r2SCAN predicts that Ag3Li4 (space group I4/mmm, No. 139) has a unit cell dimension a of 3.254 Å, a cell parameter along the c axis of 20.76 Å, a density ρ of 5.311 g/cm^3, an average nearest-neighbor distance ⟨dNN⟩ of 2.720 Å and an average distance from Li to its 14 nearest neighbors of 2.920 Å.